Compound & Symmetry & System & Method & Remark & Transition level above valence band (0/-1) [eV] & Pressure coefficient of the transition level's height above the valence band (0/-1) [meV/GPa] & Pressure coefficient of the transition level's depth below the conduction band (0/-1) [meV/GPa] \\
\hline
4H-SiC & P63mc & F on C's site next to vanadium (V, which isn't a vacancy) on Si's site, in its lowest form at each charge & HSE & not checked against measurements & 2.59 & 4 & -2 \\